Simulation summary

LAK on r2SCAN geometries gives an O atom (bonded to 2 Ga and 1 Zn; 3.20 Å from the defect) at an O vacancy (charge +2; the missing O was bonded to 2 Ga and 1 Zn; nearest metals Zn at 2.6 Å, Zn at 3.0 Å, Ga at 3.1 Å, Ga at 3.2 Å and Ga at 3.6 Å) in amorphous Ga-Zn-O with Ga:Zn = 2:1 (remark: such values missed their lab check; a learned potential made the glass) a quadrupole coupling C_Q of ¹⁷O of 5.23 MHz.
PBEsol on HSE06 geometries gives the As–vacancy complex (As_{Ga}–Vac_{Ga}) in cubic GaAs (charge -2, spin 1/2, about Cs symmetry, nucleus: As with 2 Ga at 2.47 Å and 1 As at 2.50 Å, 4.36 Å from the atom with the most spin) (remark: the isotropic part lacks core polarization; in a test radical the isotropic part was over 25% off the all-electron value) an isotropic ⁷⁵As hyperfine coupling a of -6.32 MHz and an axial ⁷⁵As hyperfine coupling b (A∥ = a + 2b) of 34.1 MHz.
RPBE gives Zn at the Σ13 (431)[-111] STGB in fcc Cu (area per solute atom of 0.98 nm²) (remark: only its sign in r2SCAN was checked against measurements) a Rice-Wang change in the work of separation per solute atom (negative if embrittling) (solute left where the cleavage finds it) of -0.03 eV.
HSE06 at r2SCAN's lattice predicts that the La–H complex (La_{Hf}–H_{i}) in HfO2 in Pca21 (charge -2, C1 symmetry, local vibrational mode: the 2nd highest of 3) has a harmonic wavenumber of 1202 cm-1.
DFT (LDA) predicts that a bilayer of H-WSTe (S-W-Te from the bottom) on H-WSTe (Te-W-S from the bottom) sliding from AbA BcB to AbA CaC stacking (bottom-up stacking notation, uppercase anions) (remark: not checked against measurements; the LDA lacks long-range dispersion) has an interlayer binding energy of 13.58 meV/Å².
HSE06 ΔSCF on r2SCAN geometries gives a hydroxyl's O at interstitial H (charge +1) in amorphous InGaZnO4 quenched at 3 K/ps (remark: a learned potential made the glass; some sites include a lasting rearrangement of the glass) a scatter (1σ) of the core-level O 1s binding-energy shift (over 33 sites) of 0.31 eV.
optB86b-vdW on r2SCAN geometries gives Sc at the Ni position (Sc_{Ni}) in NiSi2 in Fm-3m (element-rich limits at μi = μi(pure element) or where a vacancy formation energy reaches zero, other compounds neglected) (remark: not checked against measurements) a solution energy (Ni-rich, Sc from bulk Sc) of 2.79 eV and a solution energy (Si-rich, Sc from bulk Sc) of 1.81 eV.
PBEsol on HSE06 geometries predicts that a Si dangling bond (backed by three Si, a centre of the Pb family) (charge -1; 1.2 Å into the Si from the interface; nearest its centre are Si at 0.0 Å, Si at 2.4 Å and Si at 2.4 Å) in a stack of SiO2 on Si(111) (model 2) (remark: atoms' shifts narrowly missed their lab check; one small model of the interface) has an initial-state Si 2p binding-energy shift caused by the defect (one atom 0.0 Å from the defect's centre) of -1.05 eV, an initial-state Si 2p binding-energy shift caused by the defect (mean over 3 atoms 2.4 Å from the defect's centre) of -0.49 eV, an initial-state O 1s binding-energy shift caused by the defect (one atom 3.5 Å from the defect's centre) of -0.36 eV, an initial-state O 1s binding-energy shift caused by the defect (one atom 3.6 Å from the defect's centre) of -0.36 eV, an initial-state Si 2p binding-energy shift caused by the defect (mean over 2 atoms 3.7 Å from the defect's centre) of -0.38 eV and an initial-state Si 2p binding-energy shift caused by the defect (one atom 3.8 Å from the defect's centre) of -0.37 eV.
DFT-PBEsol predicts that N interstitial segregant at the (112)[1-10] symmetrical tilt grain boundary in CuAl2 (θ phase) (area per solute atom of 0.83 nm²) (remark: not checked against measurements; it's nearly two separate defects in one place) has a segregation energy from an interstitial site in bulk CuAl2 (negative if bound) (most stable site) of -0.13 eV.
r2SCAN molecular dynamics gives the recoil ejection of WF2 from the surface of initially bare W(110), then modified (added F: 7.1 per nm²) (kick along the outward normal to the group WF2 as a whole with ligands that it shared with its neighbours, which has 10 W-W and 3 F-W bonds to the surface and whose W lies 1.55 Å below the highest atom, 0.85 nm² cell at 0 K, one trajectory after a recoil of 12.25 eV) a kinetic energy of the WF2 along the normal (at 184.49 fs) of 1.31 eV, a kinetic energy of the WF2 along the normal (at 236.79 fs) of 0.80 eV and a kinetic energy of the WF2 along the normal (at 302.17 fs) of 0.67 eV.
rev-vdW-DF2 predicts that inward diffusive transport of F at the mixed Co–Si termination of CoSi2(110) (most weakly bound atom of a 4.9 atoms/nm² F adlayer (4 per cell), the rest remaining adsorbed, from its most stable subsurface site within 2.15 Å of the surface to its most stable site at a depth of 2.15–4.3 Å) (remark: not checked against measurements; metastable, as a structure with a displaced host atom lies over 1 eV lower) has an overall barrier (without zero-point energy) of 0.47 eV, a zero-point correction to the barrier of -0.04 eV and a rate prefactor (300 °C) of 1.1e+13 s⁻¹.
hybrid DFT (HSE06) predicts that an O vacancy with added N near the interface of amorphous SiO2 on β-Ga2O3(-201) (1.0 Å inside β-phase Ga2O3 from interface #1) (remark: one site in one model; includes a wider rearrangement of the stack; not checked against measurements) has a binding energy (positive if bound) relative to a free N atom (charge +2 before and after) of 1.74 eV and a binding energy (positive if bound) relative to a free N atom (charge +1 before and after) of 3.90 eV.
r2SCAN+rVV10//rev-vdW-DF2 gives the reaction AlH3(N(CH3)3)* → AlH2(N(CH3)3)* + H* on Al-terminated γ-TiAl(110) precovered with 7.3 Br per nm² (slab area 1.37 × 10⁻¹⁴ cm² per cell) (remark: the same calculation in rev-vdW-DF2 missed its lab check on clean surfaces' barriers; the layer has a lower arrangement that the search missed; the surface itself rearranges; counts from the reactant's rearranged layer; the top may be too high, as its layer is in a higher form than the reactant's; may include a further rebuilding of the surface; the slab's lower magnetic state isn't used; it binds differently on the clean surface) an energy of the transition state less that on the clean surface, both relative to the gas of 0.00 eV.
r2SCAN+rVV10 gives the band of the Si-C stretch of CH3 bonded to Si (one mode per cell) at the reacting site after the step SiMe3(NMe2) → SiMe3* + NMe2* on bare Mo(110) surface (computational cell 1.1 nm² in area) (remark: such values missed their lab check in r2SCAN+rVV10; the product may have lower forms) a harmonic wavenumber of 658 cm-1.
harmonic transition-state theory on RPBE//rev-vdW-DF2 predicts that dissociation of adsorbed SiH2Cl2 into adsorbed SiH2Cl and adsorbed Cl on Ni-terminated δ-Ni2Si(100), axes ordered b < a < c, at a PF3 precoverage of 2.9 nm⁻² (slab area 1.05 × 10⁻¹⁴ cm² per cell) (remark: the layer rearranges into a higher form than its reference, and a lower one may exist; the barrier may be too low, as DFT didn't follow the whole path) has a log10 of the backward rate constant in s⁻¹ (300 °C, per site at unit coverages) of 3.6 and a log10 of the reaction probability per collision from the gas (300 °C, if the layer doesn't block it) of -7.3.
BEEF-vdW on rescaled rev-vdW-DF2 geometries predicts that F penetration into hexagonal MoSi2 through its Si-terminated (10-11) surface (most weakly bound atom of a 5.6 atoms/nm² F adlayer (4 per cell), the rest remaining adsorbed, from its most stable subsurface site within 2.15 Å of the surface to its most stable site at a depth of 2.15–4.3 Å) (remark: not checked against measurements; metastable, as a structure with a displaced host atom lies lower; the saddle leads to a state with a displaced host atom; not the effective barrier, as the route passes a lower minimum that would trap the atom) has an energy of the saddle point relative to the starting site (without zero-point energy) of 0.42 eV.
TASK gives an N dangling bond (backed by two Si and one Ga) near the interface of Si3N4 on the polar faces of Al0.25Ga0.75N (1.4 Å into the amorphous Si3N4 from interface 1, the metal face, (0001), of Al0.25Ga0.75N against Si3N4) (remark: one site in one model; the glass itself may hold the carrier; the carrier is trapped on other atoms nearby; the same calculation in HSE06 missed its lab check) a transition level above valence band of Al0.25Ga0.75N (0/-1) of 0.97 eV.
r2SCAN molecular dynamics gives the recoil ejection of AlCl2 from the surface of clean Al(100) surface after addition of 18.9 Cl/nm² (outward normal recoil of the entire AlCl2 group, E = 2.353 eV (2 Al-Cl bonds to the substrate, Al depth 1.30 Å from the topmost atom), 1.27 nm² lateral cell, 0 K, 1 trajectory, ejected fragment = kicked atoms + ligands carried along − any that split off) (remark: may be off, as the trajectory didn't conserve energy well) a rise of the departing fragment (at 845.45 fs) of 3.51 Å and a rise of the departing fragment (at 977.91 fs) of 4.00 Å.
HSE06 on r2SCAN geometries gives an O atom (of a hydroxyl; neighbours Ga at 1.94 Å (which has 5 O), In at 2.31 Å (4 O), In at 2.52 Å (6 O); H at 0.992 Å; 0.99 Å from the defect) at interstitial H (charge -1; as a hydroxyl; nearest metals Ga at 2.5 Å, In at 2.7 Å, In at 2.9 Å, In at 2.9 Å and In at 2.9 Å) in amorphous In-Ga-Zn oxide (In:Ga:Zn = 10:1:1) (remark: such values missed their lab check; a learned potential made the glass; metals trap two of the electrons, and in HSE06 such forms are almost never as stable as charge +1) a quadrupole coupling C_Q of ¹⁷O of -4.88 MHz and a field-gradient asymmetry η of 0.68.
r2SCAN with half a core hole predicts that an O atom (neighbours Zn at 1.95 Å (which has 4 O), Zn at 2.01 Å (4 O), Zn at 2.02 Å (4 O), In at 2.28 Å (6 O)) in amorphous In-Zn-O with In:Zn = 1:3 (quenched, defect-free, sample ID 5, 1 eV broadening applied, energy calibrant: measured ZnO peak) (remark: not checked against measurements; a learned potential made the glass) has a peak cross-section of the O K-edge absorption (1st of 4 peaks) of 1.18 Mb, a peak cross-section of the O K-edge absorption (2nd of 4 peaks) of 0.80 Mb, a peak cross-section of the O K-edge absorption (3rd of 4 peaks) of 0.82 Mb and a peak cross-section of the O K-edge absorption (4th of 4 peaks) of 0.48 Mb.
r2SCAN-D4//ωB97X-D3(BJ) predicts that the gas-phase dissociation SbCl2(OSiMe3) → SbCl2 + OSiMe3 (remark: not checked against measurements) has a bond dissociation energy at 0 K of 3.68 eV.
r2SCAN+rVV10 predicts that C2H4 adsorbed on fluorinated rutile SnO2(110), with 4.7 terminal F and 4.7 bridging F per nm² (coverage 0.78 per nm², intact) has a deformation energy of the surface of 0.04 eV, a deformation energy of the adsorbate of 0.01 eV, an interaction energy of the deformed adsorbate and surface of -0.48 eV, a nonlocal dispersion term of the adsorption energy of -0.18 eV, a zero-point energy change on adsorption of 0.04 eV and a highest harmonic wavenumber of the adsorbate of 3230 cm-1.
hybrid DFT (HSE06) gives the F–Y complex (F_{O}–Y_{Hf}) in HfZrO4 in Pc (polar orthorhombic phase, Hf and Zr in alternate (001) planes, charge +1, spin 1/2, on the O site with 2 Hf and 1 Zr at a mean 2.11 Å, about C1 symmetry, nucleus: Y with 1 F at 2.20 Å and 6 O at 2.20 to 2.35 Å, part of the defect, 2.35 Å from the atom with the most spin) (remark: a lower, rearranged state exists) a net spin on the atom (in its Voronoi cell) of -0.002 electrons, a net d spin on the atom (in its PAW sphere) of -0.003 electrons and a net f spin on the atom (in its PAW sphere) of 0.001 electrons.
G0W0@ωB97X-D3(BJ)//ωB97X-D3(BJ) gives gaseous SnHEt3 (name: triethylhydridotin) (remark: not checked against measurements) a binding energy of occupied level 2 (counted from the highest, with levels of like energy grouped) of 10.4 eV, a binding energy of occupied level 3 (counted from the highest, with levels of like energy grouped) of 12.5 eV, a binding energy of occupied level 4 (counted from the highest, with levels of like energy grouped) of 12.9 eV, a binding energy of occupied level 5 (counted from the highest, with levels of like energy grouped) of 13.7 eV, a binding energy of occupied level 6 (counted from the highest, with levels of like energy grouped) of 14.5 eV and a binding energy of occupied level 7 (counted from the highest, with levels of like energy grouped) of 15.1 eV.